Simulation summary

- bare Pt(111) surface, surface Pt atom (bonded to 9 Pt, and to F of the adsorbate; level with the adsorbate-free surface's top heavy atom; one of 2 alike) beside reacted ClF3 (split into ClF (on Pt) and 2 × F (on Pt)), adsorbed at a surface density of 0.94 × 10¹⁴ per cm²: r2SCAN on r2SCAN+rVV10 geometries (remark: other products may be lower) Bader charge of Pt (ground state) 0.25 e, Bader charge of Pt (with the core hole, counting its charge) 0.24 e, range of the initial-state Pt 4f7/2 shifts over the like atoms (highest less lowest) 0.15 eV
- RuSi (space group Pm-3m, #221), Pt_Ru: r²SCAN Bader charge of Pt -1.14 e, magnetic moment of Pt 0 μB, relaxation volume 4.2 Å³, shortest Pt-Si distance 2.60 Å, shortest Pt-Ru distance 2.88 Å